| compound | space group | functional | IS (121Sb) [mm/s] |
|---|---|---|---|
| InSb2Se | C2/m | r²SCAN, calibrated | -2.63 |